formula; space group; functional; result
Zr3PbO; Cmcm; r2SCAN; "absorption of a small sphere in water (400 to 700 nm) 16 μm²/μm³; absorption of a small sphere in water (700 to 1350 nm) 5.8 μm²/μm³"
HfPd14Zn; P4/mmm; r2SCAN; "nearest neighbours (Pd–Zn) 2.74 Å; nearest neighbours (Hf–Pd) 2.75 Å; nearest neighbours (Pd–Pd) 2.75 Å"